Computed values

## unsupported (001) nanosheet comprising 8 cationic layers of orthorhombic Pca21-ZrO2, after in-plane cell relaxation, using pre-relaxation areas, no surface passivation, c as polar axis, P+ and P− faces as cut
r2SCAN+rVV10 results
remark: not checked against measurements; the film left that phase as it relaxed, and what it became depends on the search
mean cation Bader charge in cation layer 7 (counted from the polarization's positive face): 2.67 e
mean cation Bader charge in cation layer 8 (counted from the polarization's positive face): 2.61 e

## a free-standing (110) film of 8 cation layers cut from polar orthorhombic (Pca21) HfO2, polar axis c, with 3 × (O added as a peroxide) on each face per 36 Å² cell
r2SCAN+rVV10 results
remark: not checked against measurements
mean cation Bader charge in cation layer 7 (counted from the face with the higher vacuum level): 2.65 e
mean cation Bader charge in cation layer 8 (counted from the face with the higher vacuum level): 2.60 e

## unsupported (101) nanosheet comprising 8 cationic layers of orthorhombic Pca21-Hf0.5Zr0.5O2, clean slab, biaxial strain of +1.5%, polar axis along c, alternating Hf/Zr layers
r2SCAN+rVV10 results
remark: not checked against measurements; it may have no barrier to the lower form; only metastable
mean cation Bader charge in cation layer 7 (counted from the polarization's positive face): 2.66 e
mean cation Bader charge in cation layer 8 (counted from the polarization's positive face): 2.58 e